Computed values

G0W0@r²SCAN predicts that BeGeSb2 in I-42d has a computed E_g (G0W0) of 0.65 eV.